We ran r²SCAN ΔSCF on r²SCAN+rVV10 geometries on a Cl atom (in ClF2; bonded to 2 F, and to O of the surface) of reacted ClF3 (split into ClF2 (on O and Zn) and F (on Zn)) on bare wurtzite ZnO(10-10) surface (coverage 0.75 per nm²) (remark: not checked against measurements; other products may be lower; functionals disagree widely) and found that its initial-state part of the Cl 2p3/2 shift (relative to Cl bonded to 3 F in gaseous ClF3) is -0.64 eV.
We ran r2SCAN on C-site P at the C-core 30° partial (Shockley type, basal plane) in SiC [P63mc, hexagonal] (4H polytype, Burgers vector 1/3⟨1-100⟩, line along ⟨11-20⟩, glide plane (0001), core structure: glide set, with its core atoms paired along the line, one defect per 12.3 Å of line) (remark: not checked against measurements) and found that its transition level above the bulk valence band (+1/-1, at the core) is 1.67 eV.
We ran r²SCAN on r²SCAN+rVV10 geometries on a Zn atom (in HOZn; bonded to O, and to 2 O of the surface) of the adsorbed product of the step O-ZnEt* + H2O → O-Zn(OH)* + C2H6 (earlier: ZnEt2 binds at O-H and loses Et as C2H6) on hydroxylated bixbyite In2O3(111) substrate with 3.4 × 10¹⁴ bridging OH groups/cm² (coverage 0.56 per nm²) (remark: the product may have lower forms) and found that its Bader charge of Zn (ground state) is 1.24 e, its Bader charge of Zn (with the core hole, counting its charge) is 1.83 e and its adsorbate's gain of Bader electrons with the core hole (which overstates the charge transfer) is 0.31.
When gaseous Rh(GeH3)(CO)4 is calculated with ωB97X-D3(BJ), the dipole moment is 0.99 D.
When (0001) cleavage with Mo replacing Ru atoms at the fracture plane in Ru [P63/mmc, hexagonal] (3.95 Mo per nm² or 1 per 4 primitive cells of the plane, neutral cell, cut between atomic planes 2.13 Å apart) is calculated with r2SCAN (remark: this method missed its lab check), the change in the relaxed work of separation per Mo atom (its segregation energy from the crystal to the new surface, negative if it embrittles) is 0.04 eV and the relative change in the relaxed work of separation (from the pure crystal's) is 0.5 %.
When C-substituted perovskite BaTiO3 (1 C on Ti sites per 8 formula units) (stress-free, space group R3m, pseudocubic axes a ≤ b ≤ c, single domain at 0 K and fixed strain) is calculated with LDA (remark: the same calculation in r2SCAN+rVV10 missed its lab check; functionals give different forms of the perovskite cell; the cell is polar, so this may be a frozen ferroelectric's response), the lowest principal static permittivity is 48.7, the middle principal static permittivity is 75.8 and the highest principal static permittivity is 75.8.
We ran r²SCAN+rVV10 on the reaction Al-O + HF → Al-F + H-O of one molecule with one Al-O bond in amorphous LaAlO3 (at one 1.79 Å bond picked as typical, with the attacked Al bonded to 4 O, and the leaving O to 2 Al and 1 La at angles of 93° and 126° to the bond) (remark: this method missed its lab check on reaction energies; a learned potential made the glass; other bonds change too; the search is unsure in glasses with a metal; the molecule falls apart with no barrier; the attacked bond doesn't fully break; includes a lasting rearrangement of the glass) and found that its free energy of reaction (each gas at 1 bar, 25 °C) is -0.32 eV, its free energy of reaction (each gas at 1 bar, 400 °C) is 0.25 eV and its free energy of reaction (each gas at 1 bar, 900 °C) is 0.99 eV.
When an O vacancy near the interface of SiO2 on Ge(001) (0.5 Å into the amorphous SiO2 from interface 1, total charge 0, reaction: Si-Ge + H2 → Si-H + H-Ge) is calculated with r²SCAN+rVV10 (remark: one path at one site in one model; an end point may not be fully relaxed; may include a change elsewhere in the stack; more than one step, with one saddle converged; the path dips below its start; the reactants have a lower arrangement; not checked against measurements), the forward barrier is 0.95 eV.
We ran HSE06 on r²SCAN+rVV10 geometries on NbOI2-type NbOClBr monolayer, Cl above / Br below (relaxed from a polar start) (remark: not checked against measurements) and found that its computed band gap is 1.84 eV.
When the gas-phase ligand exchange BBr3 + Al(N(CH3)2)3 → BBr2N(CH3)2 + Al(N(CH3)2)2Br is calculated with transition-state theory with Eckart tunneling on r²SCAN-D4//ωB97X-D3(BJ) (remark: not checked against measurements; in ωB97M-V at 300 °C it's limited by collisions, so only an upper bound; overstated, as the saddle lies below the reactants; the pair may be trapped as a complex), the log10 of the rate constant in cm³ molecule⁻¹ s⁻¹ (100 °C, high-pressure limit) is -9.7, the log10 of the rate constant in cm³ molecule⁻¹ s⁻¹ (200 °C, high-pressure limit) is -9.6, the log10 of the rate constant in cm³ molecule⁻¹ s⁻¹ (300 °C, high-pressure limit) is -9.6 and the log10 of the rate constant in cm³ molecule⁻¹ s⁻¹ (400 °C, high-pressure limit) is -9.5.
We ran optB88-vdW//rev-vdW-DF2 on the reaction SiCl3OH* → SiCl2OH* + Cl* on Si-terminated Mo5Si3(110) (remark: not checked against measurements) and found that its reaction energy (each species adsorbed separately) is -1.60 eV.
When the reaction CN* → C* + N* on Al/Cu-terminated η2-CuAl(001) (axes b < c < a) is calculated with harmonic transition-state theory on r²SCAN+rVV10//rev-vdW-DF2 (remark: the same calculation in rev-vdW-DF2 missed its lab check on barriers), the log10 of the forward rate constant in s⁻¹ (200 °C) is -19.1, the log10 of the forward rate constant in s⁻¹ (300 °C) is -13.6, the log10 of the forward rate constant in s⁻¹ (400 °C) is -9.7 and the log10 of the backward rate constant in s⁻¹ (300 °C, per site at unit coverages) is -4.7.
We ran LAK on r²SCAN geometries on a Zn atom (bonded to 4 O; 3.01 Å from the defect) at interstitial H (charge +1; as a hydroxyl; nearest metals Zn at 2.3 Å, Zn at 2.4 Å, Zn at 2.6 Å, Zn at 2.7 Å and Zn at 2.8 Å) in amorphous indium zinc oxide with an atomic In:Zn ratio of 1:5 (remark: such values missed their lab check; a learned potential made the glass; includes a lasting rearrangement of the glass) and found that its quadrupole coupling C_Q of ⁶⁷Zn is 36.3 MHz.
We ran RPBE on r²SCAN geometries on vacancy-assisted Au migration in ZrB2 [P6/mmm, hexagonal] (on Zr's site, paired with a vacancy of Zr) (remark: the same calculation in r2SCAN missed its lab check; may not be converged with the cell's size) and found that its activation energy of diffusion at a fixed vacancy concentration is 4.07 eV.
We ran HSE06 on r²SCAN geometries on a Zn atom (bonded to 4 O; 2.52 Å from the defect) at interstitial H (charge -1; as H on metal; nearest metals In at 1.9 Å, In at 2.0 Å, Zn at 2.5 Å, Zn at 2.8 Å and In at 3.0 Å) in amorphous indium zinc oxide with an atomic In:Zn ratio of 2:1 (remark: such values missed their lab check; a learned potential made the glass; usually not the lowest form at this charge; the sign means little, as η is near 1) and found that its quadrupole coupling C_Q of ⁶⁷Zn is -18.2 MHz.
We ran rev-vdW-DF2 on an ordered monolayer of the alkyne C12H5F17 (R-C≡CH → RCC* + ½ H2, R = 1H,1H,2H,2H-perfluorodecyl) on adsorbate-free Ag(111) surface (2.78 molecules per nm², 1 per cell) and found that its number of gauche bonds in the tails is 0 per cell, its mean number of bonds to the surface is 3 per molecule and its mean bond length from the molecule's C to the surface's Ag is 2.28 Å.
We ran r²SCAN on r²SCAN+rVV10 geometries on a C atom (bonded to 3 H and N; one of 2 alike) of intact adsorbed 1,3-dimethylimidazol-2-ylidene on a-SiO2 with F coverage of 4.1 nm⁻² (coverage 0.69 per nm²) (remark: one small patch, and a learned potential made the glass; the surface is metastable, as it has a lower form) and found that its Bader charge of C (ground state) is 0.29 e, its Bader charge of C (with the core hole, counting its charge) is -0.75 e and its adsorbate's gain of Bader electrons with the core hole (which overstates the charge transfer) is 0.10.
We ran ωB97X-D3(BJ) on the protolysis of Al(CH3CH(CH3)O)(CH3)2 by HI in the gas phase, giving Al(CH3CH(CH3)O)(CH3)I and CH4 and found that its Al-I distance (new bond in the first product) is 2.46 Å, its Al-I Mayer bond order (new bond in the first product) is 1.15, its Hirshfeld charge on the Al in the first product is 0.55 e, its H-C distance (new bond in the second product) is 1.10 Å and its H-C Mayer bond order (new bond in the second product) is 1.00.
When F on O's site next to Mg on Ga's site in beta-Ga2O3 [C2/m] (charge +1, spin 1/2, on the O site with 3 Ga at a mean 1.91 Å and the Ga site with 6 O at a mean 2.00 Å, about C1 symmetry, nucleus: O with 3 Ga at 1.84 to 1.97 Å, 3.04 Å from the atom with the most spin) is calculated with HSE06, the net p spin on the atom (in its PAW sphere) is 0.019 electrons.
When 1.5×10²¹ cm⁻³ Tl-doped Si3Ge (P-4m2 host, Si-site dopant fraction 4.17%) (ordered alloy, periodic array of neutral dopants, site beside 2 Si and 2 Ge, at the undoped r2SCAN lattice, site symmetry mm2, no spin-orbit coupling) is calculated with TASK on r²SCAN geometries (remark: not checked against measurements; another form is close in energy, and other methods may prefer it), the number of free holes per dopant is 1.
We ran r²SCAN+rVV10 with HSE06 band edges on Bi_Sb in ordered AlSb0.5As0.5 [P-4m2, tetragonal] (an ordered alloy, in the growth that favours it most, with chemical potentials relative to the elements of 0 eV for Bi and -0.48 eV for Sb) (remark: not checked against measurements) and found that its formation energy with Fermi level at valence band top (charge 0) is 0.17 eV and its formation energy with Fermi level in mid gap is 0.17 eV.
When the protolysis reaction TaBr5(g) + (CH3)2NNH2(g) → Ta(CH3N(CH3)NH)Br4(g) + HBr(g) is calculated with PBE0-D3(BJ)//ωB97X-D3(BJ) (remark: the same calculation in ωB97M-V missed its lab check on activation energies), the activation enthalpy at 298 K (from separated reactants, singlet path) is -12.5 kJ/mol.
When Zn_C in cubic diamond (C) (charge -2) is calculated with PBEsol (partly with r²SCAN force constants) + T-matrix (remark: not checked against measurements; from a small supercell, whose images affect the defect strongly), the lowest resonant phonon-scattering frequency (sharp or broad, from the scattering phase shifts) is 7.9 THz.
When the Mg_Al-S_N complex in AlN (in its lowest form at each charge) is calculated with DD-r²SCAN (remark: not checked against measurements), the relaxation volume (charge +1, Fermi level at the valence band top) is 16.3 Å³, the relaxation volume (charge +1, Fermi level at the conduction band bottom) is 23.3 Å³, the slope of the formation energy with tensile biaxial strain in the (001) plane (charge +1, Fermi level at the valence band top) is -309 meV/%, the slope of the formation energy with tensile strain under uniaxial stress along [100] (charge +1, Fermi level at the valence band top, minimum over orientations) is -122 meV/% and the slope of the formation energy with tensile strain under uniaxial stress along [100] (charge +1, Fermi level at the valence band top, maximum over orientations) is -104 meV/%.